{"formula": "tetragonal Fe1 P2 Rh1 Sr1", "sg": "I-4m2", "xc": "r²SCAN", "per-atom electron population of the occupied Fe(3d) states": 6.9, "centre of gravity of the occupied Fe 3d states with respect to the Fermi energy [eV]": -2.64, "per-atom electron population of the occupied Rh(4d) states": 8.4, "centre of gravity of the occupied Rh 4d states with respect to the Fermi energy [eV]": -3.65, "per-atom electron population of the occupied P(3p) states": 3.9, "centre of gravity of the occupied P 3p states with respect to the Fermi energy [eV]": -4.28}
{"formula": "monoclinic Bi3 Sb2 Te1 Y6", "sg": "C2/m", "xc": "r²SCAN+rVV10", "unscreened plasma frequency [eV]": 2.94, "rms Fermi velocity ⟨v_F²⟩^(1/2) [×10⁵ m/s]": 7.07, "figure of merit ρ0λ [×10⁻¹⁶ Ω m²]": 41.4, "smallest principal plasma frequency [eV]": 2.60, "largest principal plasma frequency [eV]": 3.13, "product of bulk resistivity and mean free path (ρ0λ) along the optimal axis [×10⁻¹⁶ Ω m²]": 37.1}
{"formula": "monoclinic Pd1 Sc2 Sn1", "sg": "P2_1/m", "xc": "r²SCAN", "mean atomic volume [Å³/atom]": 20.9}
{"formula": "C10H20O6", "sg": "P21", "xc": "r²SCAN+rVV10", "mean atomic volume [Å³/atom]": 7.9}
{"formula": "orthorhombic Al1 Ge2 Ni8", "sg": "Immm", "xc": "r²SCAN", "abs. cross section per particle volume (small sphere in water, 400–700 nm) [μm²/μm³]": 22, "abs. cross section per particle volume (small sphere in water, 700–1350 nm) [μm²/μm³]": 3.9}
{"formula": "orthorhombic As4 Be5 K2", "sg": "Cmcm", "xc": "HSE06", "computed smallest direct gap [eV]": 2.10, "computed SOC-corrected band gap [eV]": 1.76}
{"formula": "cubic Rb2KGaF6", "xc": "r²SCAN", "valence-band separation Ev1 − Ev2 [eV]": 0.00}
{"formula": "monoclinic Cu5 Pt6 Sc1", "sg": "P2/m", "xc": "r²SCAN", "per-atom electron population of the occupied Sc(3d) states": 1.9, "centre of gravity of the occupied Sc 3d states with respect to the Fermi energy [eV]": -3.17, "per-atom electron population of the occupied Pt(5d) states": 9.1, "centre of gravity of the occupied Pt 5d states with respect to the Fermi energy [eV]": -3.14, "per-atom electron population of the occupied Cu(3d) states": 9.7, "centre of gravity of the occupied Cu 3d states with respect to the Fermi energy [eV]": -2.39}